- Sn (Cmce), no spin: r2SCAN formation energy 0.11 eV per atom; vs lab value: Sn (grey, Fd-3m): formation enthalpy -2.1 kJ/mol (298 K)
- CeAuGe (P63mc): r2SCAN formation energy -0.91 eV per atom
- sodium cobalt tin oxide (NaCoSnO<sub>4</sub>) (P3): r2SCAN formation energy -1.63 eV per atom
- Ag5Zn2Fe3O10 (C2/m): r2SCAN formation energy -1.04 eV per atom
- MgZr3Nb6 (P4mm): r2SCAN formation energy 0.04 eV per atom
- barium nickel manganese oxide (Ba<sub>2</sub>NiMnO<sub>6</sub>) (Fm-3m): r²SCAN+U formation energy -2.04 eV per atom
- potassium sodium magnesium fluoride (KNa<sub>3</sub>Mg<sub>4</sub>F<sub>12</sub>) (Im-3): r2SCAN formation energy -3.52 eV per atom
- zirconium nickel silicide (ZrNi<sub>4</sub>Si<sub>3</sub>) (P4/mmm): r2SCAN formation energy -0.66 eV per atom
- silver tantalate (R-3c): r²SCAN+rVV10 formation energy -2.27 eV per atom
- iron molybdenum oxide (Fe<sub>4</sub>Mo<sub>3</sub>O<sub>13</sub>) (P1): r²SCAN+U formation energy -1.67 eV per atom
- WTlSe<sub>2</sub>Cl (Pca2<sub>1</sub>): r²SCAN+rVV10 formation energy -0.83 eV per atom
- GeAsF<sub>7</sub> (R3m): r²SCAN+rVV10 formation energy -2.41 eV per atom
- sodium molybdenum chloride (Na<sub>3</sub>Mo<sub>2</sub>Cl<sub>9</sub>) (R32): PBE formation energy -1.31 eV per atom
- trigonal lithium hexafluorozirconate: r²SCAN+rVV10 formation energy -3.72 eV per atom
- cesium potassium sulfide (Cs<sub>3</sub>KS<sub>2</sub>) (Imm2): r2SCAN formation energy -1.08 eV per atom
- Ca-Pd-In compound CaPdIn (Pnma): r²SCAN+rVV10 formation energy -0.76 eV per atom